Calculated properties

B1 AlN(110) slab, d_slab = 8.6 Å
functional: PBEsol
average nearest-neighbor distance: 1.945 angstrom
distance between the top and bottom atomic planes of the slab: 7.071 angstrom
shortest interatomic contact: 1.924 angstrom

GeO2 (space group P6_422)
functional: PBEsol
remark: doubtful
average nearest-neighbor distance: 1.754 angstrom
lattice constant c: 5.941 angstrom
mean interatomic distance between germanium and its 4 nearest neighbouring atoms: 1.754 angstrom

Zr2HfS6, two-dimensional structure
functional: PBE
average nearest-neighbor distance: 2.559 angstrom
thickness d from the bottommost to the topmost atom: 2.899 angstrom
lattice parameter along the a axis: 6.362 angstrom
mean interatomic distance between zirconium and its 6 nearest neighbouring atoms: 2.576 angstrom

ordered PtGe0.5Si0.5(100) slab (space group Pmn2_1), d_slab = 5.5 Å
functional: PBEsol
average nearest-neighbor distance: 2.405 angstrom
distance between the top and bottom atomic planes of the slab: 3.827 angstrom
shortest interatomic contact: 2.363 angstrom

ZnPdMg4(100) slab (space group C2/m), d_slab = 5.0 Å
functional: PBE
average nearest-neighbor distance: 2.793 angstrom
distance between the top and bottom atomic planes of the slab: 3.111 angstrom
shortest interatomic contact: 2.778 angstrom

Sn4Cu3Au(010) slab (space group C2/m), d_slab = 8.5 Å
functional: PBE
average nearest-neighbor distance: 2.632 angstrom
distance between the top and bottom atomic planes of the slab: 6.423 angstrom
shortest interatomic contact: 2.550 angstrom

MoW2(010) slab (space group Fmmm), d_slab = 11.3 Å
functional: PBE
average nearest-neighbor distance: 2.693 angstrom
distance between the top and bottom atomic planes of the slab: 8.840 angstrom
shortest interatomic contact: 2.673 angstrom

ScInO3 (space group R3c), (11-20) surface, 5.4 Å film
functional: PBEsol
average nearest-neighbor distance: 2.027 angstrom
distance between the top and bottom atomic planes of the slab: 4.547 angstrom
shortest interatomic contact: 1.905 angstrom

Ga3As2Bi(100) slab (space group I-4m2), d_slab = 6.3 Å
functional: PBE
average nearest-neighbor distance: 2.536 angstrom
distance between the top and bottom atomic planes of the slab: 5.105 angstrom
shortest interatomic contact: 2.474 angstrom

MnP, (100) film, about 8 Å thick, with B for the outermost P
functional: PBE
average nearest-neighbor distance: 2.171 angstrom
thickness d from the bottommost to the topmost atom: 5.775 angstrom
minimum distance d_min from a substitution site to any atom in the rest of the slab: 2.091 angstrom

RbCs2(010) slab (space group Fmmm), d_slab = 11.3 Å
functional: PBEsol
average nearest-neighbor distance: 5.042 angstrom
distance between the top and bottom atomic planes of the slab: 8.021 angstrom
shortest interatomic contact: 4.964 angstrom

GaRu3(0001) slab (space group P6_3/mmc), d_slab = 8.6 Å
functional: PBEsol
average nearest-neighbor distance: 2.595 angstrom
distance between the top and bottom atomic planes of the slab: 6.864 angstrom
shortest interatomic contact: 2.565 angstrom

PbTaSe2(11-20) slab (space group P-6m2), d_slab = 5.2 Å
functional: PBE
average nearest-neighbor distance: 2.673 angstrom
distance between the top and bottom atomic planes of the slab: 3.867 angstrom
shortest interatomic contact: 2.497 angstrom

ordered Al0.2Sc0.8N(100) slab (space group I4/m), d_slab = 6.9 Å
functional: PBEsol
average nearest-neighbor distance: 2.049 angstrom
distance between the top and bottom atomic planes of the slab: 6.657 angstrom
shortest interatomic contact: 1.977 angstrom

Ru2Mg3(001) slab (space group P4_132), d_slab = 3.4 Å
functional: PBEsol
average nearest-neighbor distance: 2.603 angstrom
distance between the top and bottom atomic planes of the slab: 2.790 angstrom
shortest interatomic contact: 2.327 angstrom

GaLiS2(110) slab (space group I-42d), d_slab = 4.0 Å
functional: PBE
average nearest-neighbor distance: 2.356 angstrom
distance between the top and bottom atomic planes of the slab: 2.292 angstrom
shortest interatomic contact: 2.328 angstrom